monoclinic hafnium oxide, In-S pair (In$_{\mathrm{Hf}}$–S$_{\mathrm{O}}$), charge 0, spin 1/2, on the O site with 3 Hf at a mean 2.08 Å, about C1 symmetry, nucleus: O with 3 Hf at 2.08 to 2.14 Å, 2.99 Å from the atom with the most spin; HSE06 (remark: this charge is never the stable one); smallest-magnitude principal value of the ¹⁷O hyperfine tensor: -2.90 MHz; principal component of A(¹⁷O) with the second-largest magnitude: -2.92 MHz; ¹⁷O principal hyperfine coupling constant (largest in magnitude): -15.3 MHz; core correction A$_{1c}$ to the ¹⁷O Fermi-contact hyperfine coupling: 3.25 MHz
beta-gallium oxide, Ca-Ga pair (Ca$_{\mathrm{Ga}}$–Ga$_{\mathrm{i}}$), charge +1, spin 1/2, on the Ga site with 6 O at a mean 2.00 Å, about C1 symmetry, nucleus: O with 3 Ga at 1.86 to 1.99 Å, 2.96 Å from the atom with the most spin; HSE06 (remark: this charge is never the stable one); smallest-magnitude principal value of the ¹⁷O hyperfine tensor: -73.9 MHz; principal component of A(¹⁷O) with the second-largest magnitude: -74.1 MHz; ¹⁷O principal hyperfine coupling constant (largest in magnitude): -114 MHz; core correction A$_{1c}$ to the ¹⁷O Fermi-contact hyperfine coupling: 9.90 MHz
ordered Hf$_{0.5}$Zr$_{0.5}$O$_{2}$ [Pc], La-Sc pair (La$_{\mathrm{Hf}}$–Sc$_{\mathrm{Hf}}$), polar orthorhombic phase, Hf and Zr in alternate (001) planes, charge -1, spin 1/2, about C1 symmetry, nucleus: O with 1 O at 2.08 Å, 1 Zr at 2.09 Å, 1 Sc at 2.10 Å and 1 La at 2.31 Å, with the most spin; HSE06 (remark: this charge is never the stable one); smallest-magnitude principal value of the ¹⁷O hyperfine tensor: 21.5 MHz; principal component of A(¹⁷O) with the second-largest magnitude: 22.5 MHz; ¹⁷O principal hyperfine coupling constant (largest in magnitude): -238 MHz; core correction A$_{1c}$ to the ¹⁷O Fermi-contact hyperfine coupling: 74.7 MHz
α-alumina [R-3c], O-site S (S$_{\mathrm{O}}$), charge +1, spin 1/2, about C2 symmetry, nucleus: O with 4 Al at 1.87 to 2.00 Å, 2.67 Å from the atom with the most spin, mean of 2 alike; HSE06 (remark: this charge is never the stable one); smallest-magnitude principal value of the ¹⁷O hyperfine tensor: -0.95 MHz; principal component of A(¹⁷O) with the second-largest magnitude: -1.02 MHz; ¹⁷O principal hyperfine coupling constant (largest in magnitude): -21.8 MHz; core correction A$_{1c}$ to the ¹⁷O Fermi-contact hyperfine coupling: 5.52 MHz
monoclinic zirconia, Zr-site Os (Os$_{\mathrm{Zr}}$), charge +3, spin 1/2, about C1 symmetry, nucleus: O with 1 Os at 1.94 Å and 3 Zr at 2.28 to 2.49 Å, 1.94 Å from the atom with the most spin; HSE06; smallest-magnitude principal value of the ¹⁷O hyperfine tensor: 7.99 MHz; principal component of A(¹⁷O) with the second-largest magnitude: 11.7 MHz; ¹⁷O principal hyperfine coupling constant (largest in magnitude): -38.4 MHz; core correction A$_{1c}$ to the ¹⁷O Fermi-contact hyperfine coupling: 10.6 MHz